DFT results

| Crystal | System | Method | Remark | Result |
|---|---|---|---|---|
| a-InGaZnO4 cooled at a rate of 3 × 10¹² K/s | O atom (neighbours Ga at 1.83 Å (which has 4 O), Zn at 1.87 Å (3 O), In at 2.16 Å (4 O); 2.63 Å from the defect) at an O vacancy holding two H (charge +1; as H2; the missing O was bonded to 1 In, 1 Ga and 1 Zn; nearest metals In at 2.1 Å, Zn at 2.4 Å, Zn at 2.9 Å, Ga at 3.0 Å and Ga at 3.2 Å) | LAK on r2SCAN geometries | a learned potential made the glass; it may ionize in a larger cell; this form is never the stable one in HSE06 | net s spin on the atom (in its PAW sphere) 0.010 electrons; net p spin on the atom (in its PAW sphere) 0.040 electrons |
| F-43m phase of GaAs with Cd-for-Ga substitution at 6.25% of the Ga positions (doping level 1.4×10²¹ cm⁻³) | neutral dopants arranged periodically, fixed undoped r2SCAN cell, without spin-orbit interaction | HSE06 on r2SCAN geometries | not checked against measurements | energy of the conduction valley at L relative to the band edge (undoped host) 0.414 eV; change on doping in the energy of the conduction valley at L relative to the band edge 0.000 eV |
| noncrystalline SiO2 surface with 4.1 OH per 100 Å² | etch step (*O)2Si(OH)2 + HCOOH(g) → (*O)Si(OCHO)(OH)2 + *OH (HCOOH breaking the Si-O back bond; once the site has reacted with 1 H2O), at the Si atom initially coordinated to four O atoms at 1.61, 1.63, 1.63 and 1.63 Å, breaking the 1.63 Å bond, 1.45 nm² supercell | r2SCAN+rVV10 | one patch of a glass that a learned potential made; one site of one small amorphous model; the surface is metastable, as it has a lower form | zero-point correction to the activation barrier (from the adsorbed state) -0.05 eV; zero-point correction to the transition-state energy (relative to the separated reactants) 0.01 eV; zero-point correction to the adsorption energy before reaction 0.06 eV; zero-point correction to the reaction energy (from the separated reactants to the product) 0.01 eV |
| HfO2:Ti (37.5 cat%) in the monoclinic P21/c phase | zero external stress, random alloy modelled by one Hf20Ti12O64 SQS | HSE06 | not checked against measurements | calculated band gap (counting any defect levels) 4.44 eV |